Simulation summary

Task: estimate the rev-vdW-DF2 result for the reaction MoOCl4* → MoOCl3* + Cl* on Si-terminated tetragonal MoSi2(112) precovered with 3.2 N(CH3)2 per nm² (1.24 nm² cell) (remark: the barrier may be too high, as the path starts above the reactants' lowest state; the surface itself rearranges).
Answer: Mo-Cl bond length in the transition state (breaking bond) 2.88 Å, magnitude of the imaginary vibrational wavenumber at the saddle point, slab kept rigid 74 1/cm, q$_{Bader}$(ads) at the TS -2.74 e and zero-point energy contribution to the forward activation barrier 0.00 eV